DFT results

At the LDA level, Ti4Ta2MoWAl16 [Pm, #6] (remark: doubtful: the cells may differ in a second way, such as a distortion that only some of them made, so their differences needn't come from the stated change) shows a density of electronic states g(E) within roughly 0.4 eV on either side of the Fermi level of 0.528 states/eV per atom.
According to r2SCAN+rVV10, Ti2TaNbCo12 [P4/mmm, #123] has a density of electronic states g(E) within roughly 0.4 eV on either side of the Fermi level of 0.979 states/eV per atom.
At the HSE06 level, Au3Ag2 [P4/m] shows a density of electronic states g(E) within roughly 0.4 eV on either side of the Fermi level of 0.218 states/eV per atom.
At the r2SCAN level, La2PtZn3Ga4 [P-4m2] shows a density of electronic states g(E) within roughly 0.4 eV on either side of the Fermi level of 0.419 states/eV per atom.
According to optPBE-vdW, neutral interstitial As in MoAs [P3m1, #156] (supercell of 36 atoms) has a density of electronic states g(E) within roughly 0.4 eV on either side of the Fermi level of 0.525 states/eV per atom.
According to HISS, a neutral Ti vacancy (8-fold site) in Ti3Mo2Si3 [Amm2, #38] (supercell of 32 atoms) has a density of electronic states g(E) within roughly 0.4 eV on either side of the Fermi level of 0.464 states/eV per atom.
According to HISS, D019 Fe3Ga has a density of electronic states g(E) within roughly 0.4 eV on either side of the Fermi level of 0.309 states/eV per atom, a near-EF spin polarization of -27.13 % and a largest single-site spin moment (m_max) of 3.034 Bohr magnetons. Experimentally, Fe3Ga (Fm-3m) has an ordered moment of 1.5 μB (for Fe, 298 K, site A).
According to HSE06, Ba3Hg10In [C2/m, #12] has a density of electronic states g(E) within roughly 0.4 eV on either side of the Fermi level of 0.427 states/eV per atom.